Compound; Space group; Functional; Remark; Result
NiSe; R3m; r2SCAN meta-GGA; -; "elastic constant (C11) 151 GPa; elastic constant (C12) 31.1 GPa; elastic constant (C13) 34.4 GPa; elastic constant (C33) 163 GPa; elastic constant (C44) 40.7 GPa; elastic constant (C14) -5.8 GPa"
monoclinic TiPdAu6; C2/m, #12; r2SCAN meta-GGA; -; elastic constant (C46) 14.4 GPa
SrLaNiRuO6; Pc; r²SCAN+U; -; "elastic constant (C44) 80.0 GPa; elastic constant (C55) 77.5 GPa; elastic constant (C66) 70.0 GPa; elastic constant (C15) 3.1 GPa; elastic constant (C25) 0.2 GPa; elastic constant (C35) -0.3 GPa"
triclinic Sr6Bi2O11; P1, #1; r2SCAN meta-GGA; -; "elastic constant (C45) 1.7 GPa; elastic constant (C46) -0.3 GPa; elastic constant (C56) -0.3 GPa"
Y3RhPt2In3; P-62m; r2SCAN meta-GGA; -; "elastic constant (C11) 149 GPa; elastic constant (C12) 91.9 GPa; elastic constant (C13) 94.0 GPa; elastic constant (C33) 120 GPa; elastic constant (C44) 48.8 GPa"
tetragonal MnCoGa2; P4/mmm, #123; r2SCAN meta-GGA; -; "elastic constant (C11) 192 GPa; elastic constant (C12) 56.9 GPa; elastic constant (C13) 99.0 GPa; elastic constant (C33) 155 GPa; elastic constant (C44) 95.8 GPa; elastic constant (C66) 98.1 GPa"
Ti5C4O; C2/m; r2SCAN meta-GGA; -; elastic constant (C46) 2.7 GPa
monoclinic NiPtTe4; P2/m, #10; r²SCAN+rVV10; -; elastic constant (C46) -12.4 GPa
orthorhombic Sr2Pt3Au4; Fmmm, #69; r2SCAN meta-GGA; elastically unstable; "elastic constant (C44) 48.1 GPa; elastic constant (C55) -69.0 GPa; elastic constant (C66) 47.5 GPa"
orthorhombic Ba5Si6; Cmmm, #65; r2SCAN meta-GGA; -; "elastic constant (C11) 81.8 GPa; elastic constant (C12) 17.3 GPa; elastic constant (C13) 22.3 GPa; elastic constant (C22) 69.5 GPa; elastic constant (C23) 26.2 GPa; elastic constant (C33) 79.2 GPa"
LaRu2GeN; Cmcm; r2SCAN meta-GGA; -; "elastic constant (C11) 220 GPa; elastic constant (C12) 129 GPa; elastic constant (C13) 128 GPa; elastic constant (C22) 314 GPa; elastic constant (C23) 128 GPa; elastic constant (C33) 259 GPa"
triclinic PdAlF6; P-1, #2; r2SCAN meta-GGA; -; "elastic constant (C11) 96.6 GPa; elastic constant (C12) -3.0 GPa; elastic constant (C13) 40.5 GPa; elastic constant (C22) 89.2 GPa; elastic constant (C23) 43.1 GPa; elastic constant (C33) 122 GPa"
monoclinic Ti3SnO8; P2, #3; r2SCAN meta-GGA; -; elastic constant (C46) -6.1 GPa
FeSiB; C2/m; r2SCAN meta-GGA; -; "elastic constant (C11) 487 GPa; elastic constant (C12) 115 GPa; elastic constant (C13) 87.3 GPa; elastic constant (C22) 312 GPa; elastic constant (C23) 140 GPa; elastic constant (C33) 453 GPa"
tetragonal zinc cyanamide; I-42d, #122; r2SCAN meta-GGA; -; "elastic constant (C11) 80.8 GPa; elastic constant (C12) 51.4 GPa; elastic constant (C13) 97.7 GPa; elastic constant (C33) 253 GPa; elastic constant (C44) 23.8 GPa; elastic constant (C66) 26.9 GPa"
Sc6Ir2O; P21/c; r2SCAN meta-GGA; -; "elastic constant (C11) 167 GPa; elastic constant (C12) 80.8 GPa; elastic constant (C13) 92.5 GPa; elastic constant (C22) 113 GPa; elastic constant (C23) 71.1 GPa; elastic constant (C33) 126 GPa"
cubic Pd13Te3; Fd-3m, #227; r2SCAN meta-GGA; -; "elastic constant (C11) 153 GPa; elastic constant (C12) 146 GPa; elastic constant (C44) 64.1 GPa"
orthorhombic Y3MgN; Pmmm, #47; r2SCAN meta-GGA; -; "elastic constant (C11) 131 GPa; elastic constant (C12) 43.5 GPa; elastic constant (C13) 9.0 GPa; elastic constant (C22) 137 GPa; elastic constant (C23) 33.3 GPa; elastic constant (C33) 118 GPa"
monoclinic palladium selenate; C2/c, #15; r2SCAN meta-GGA; -; elastic constant (C46) 1.7 GPa
Sc4CO2N; I4/mmm; r2SCAN meta-GGA; -; "elastic constant (C11) 392 GPa; elastic constant (C12) 93.4 GPa; elastic constant (C13) 88.1 GPa; elastic constant (C33) 426 GPa; elastic constant (C44) 150 GPa; elastic constant (C66) 146 GPa"
monoclinic Cu2HgSiSe2S2; C2, #5; r2SCAN meta-GGA; -; "elastic constant (C11) 108 GPa; elastic constant (C12) 61.5 GPa; elastic constant (C13) 47.5 GPa; elastic constant (C22) 98.4 GPa; elastic constant (C23) 62.2 GPa; elastic constant (C33) 107 GPa"
Sc8HfZr2; C2/m; r2SCAN meta-GGA; -; "elastic constant (C11) 105 GPa; elastic constant (C12) 47.3 GPa; elastic constant (C13) 25.3 GPa; elastic constant (C22) 76.6 GPa; elastic constant (C23) 48.3 GPa; elastic constant (C33) 104 GPa"
monoclinic SrPd8P2; C2/m, #12; r2SCAN meta-GGA; -; "elastic constant (C11) 180 GPa; elastic constant (C12) 109 GPa; elastic constant (C13) 126 GPa; elastic constant (C22) 196 GPa; elastic constant (C23) 109 GPa; elastic constant (C33) 201 GPa"
Mg(IO3)2; P21; r2SCAN meta-GGA; -; "elastic constant (C44) 30.2 GPa; elastic constant (C55) 37.0 GPa; elastic constant (C66) 18.0 GPa; elastic constant (C15) 0.2 GPa; elastic constant (C25) -0.3 GPa; elastic constant (C35) -1.3 GPa"
monoclinic MgFeCo2C; C2/m, #12; r2SCAN meta-GGA; -; elastic constant (C46) 5.8 GPa
TiVCu; P4/nmm; r2SCAN meta-GGA; -; "elastic constant (C11) 192 GPa; elastic constant (C12) 110 GPa; elastic constant (C13) 83.1 GPa; elastic constant (C33) 204 GPa; elastic constant (C44) 64.7 GPa; elastic constant (C66) 86.6 GPa"
orthorhombic Ga4Sb2O9; Pbam, #55; r2SCAN meta-GGA; -; "elastic constant (C44) 72.6 GPa; elastic constant (C55) 54.1 GPa; elastic constant (C66) 75.4 GPa"
FeH2P3O10; P21/c; r²SCAN+U; -; "elastic constant (C11) 80.0 GPa; elastic constant (C12) 20.7 GPa; elastic constant (C13) 8.3 GPa; elastic constant (C22) 86.8 GPa; elastic constant (C23) 13.8 GPa; elastic constant (C33) 69.5 GPa"
tetragonal Y5Ag4Ga; P4/mmm, #123; r2SCAN meta-GGA; -; "elastic constant (C11) 105 GPa; elastic constant (C12) 54.4 GPa; elastic constant (C13) 55.8 GPa; elastic constant (C33) 107 GPa; elastic constant (C44) 37.0 GPa; elastic constant (C66) 37.6 GPa"
orthorhombic Ca2NiRh2; Immm, #71; r2SCAN meta-GGA; -; "elastic constant (C44) 24.7 GPa; elastic constant (C55) 23.3 GPa; elastic constant (C66) 47.7 GPa"
rhombohedral Sc2AlMoO6; R3, #146; r²SCAN+U; -; "elastic constant (C11) 347 GPa; elastic constant (C12) 171 GPa; elastic constant (C13) 141 GPa; elastic constant (C33) 269 GPa; elastic constant (C44) 103 GPa; elastic constant (C14) -2.7 GPa"
rhombohedral Ba8Rh3Pt; R-3m, #166; r²SCAN+rVV10; -; "elastic constant (C11) 34.8 GPa; elastic constant (C12) 13.3 GPa; elastic constant (C13) 9.1 GPa; elastic constant (C33) 10.1 GPa; elastic constant (C44) 5.5 GPa; elastic constant (C14) 2.0 GPa"